According to r2SCAN+U, orthorhombic CoSn2F11 (space group Ibam) has a shortest Co–F bond length of 1.85 Å and a shortest Sn–F bond length of 1.93 Å. According to r2SCAN, monoclinic TiPtZn2 (space group P2_1/m) has a N(EF) of 0.39 per eV per atom. At the HSE06 level, monoclinic Sr6NiRu2O12 (space group C2/m) shows a calculated electronic band gap of 2.22 eV. At the r2SCAN level, tetragonal LaIr2Al9 (space group I4_1/amd) shows a ΔEf of -0.64 eV atom⁻¹.